Simulation summary

Compound; Space group; Case; Functional; Remark; Result
Mg2Cd3S4Se; Imm2; +1.5% biaxial strain in the (001) plane; PBEsol; -; average volume per atom 25 Å^3/atom
rhombohedral ScNiF6; R-3; at 6 GPa; PET-OMat-S (machine-learned potential); without LO-TO splitting; highest optical phonon frequency at Γ 603 cm⁻¹
tetragonal TiIrAl5; P4/mmm; -; HISS; -; calculated energy gap 0.0 eV
monoclinic Sc2InAlN4; C2/m; -1.6% uniaxial strain along [100]; PBEsol; -; lowest zone-center optical phonon frequency (negative if imaginary) 157.4 cm⁻¹
tetragonal MgLaRhSi2; I-4m2; -; PBEsol; -; average volume per atom 18 Å^3/atom
D022 MoNi3; I4/mmm; -; r2SCAN; -; ρλ along the c-axis 26.43 10⁻¹⁶ Ω m²
tetragonal BiSO; I4/mmm; -; MACE-MPA-0 (machine-learned potential); -; average volume per atom 19 Å^3/atom
monoclinic HgCP2; P21/c; -; r²SCAN+rVV10; -; formation energy 0.6 eV per atom
WRu2Zn; Fm-3m; at 2.5 GPa; LAK; -; average volume per atom 14 Å^3/atom
AlB2P3; P3m1; at 4 GPa; r²SCAN+D3(BJ)-ATM; -; calculated smallest direct gap 1.659 eV
trigonal InAl3P3Sb; P3m1; on the lattice of InGa3P3Sb; SevenNet-0 (machine-learned potential); -; lowest zone-center optical phonon frequency (negative if imaginary) 48.04 cm⁻¹
trigonal Na2CdSTe; P3m1; +2.25% shear strain between [1-100] and [0001]; HSE06; -; "mean nearest-neighbour (NN) spacing 2.734 Å; minimum first-shell coordination distance d_min of S 2.540 Å; maximum first-shell S–neighbour separation r_max 3.040 Å"